Calculated properties

With harmonic transition-state theory on rev-vdW-DF2, we obtain for the reaction Si3H8* → SiH3SiHSiH3* + H* on Si-terminated C49-TiSi2(021) (axes a < c < b) (remark: this method missed its lab check on barriers; an adsorbate has partly split; further bonds break past the saddle) a 200 °C forward rate constant, log10(k/s⁻¹) of 12.2, a 300 °C forward rate constant, log10(k/s⁻¹) of 12.2 and a 400 °C forward rate constant, log10(k/s⁻¹) of 12.2.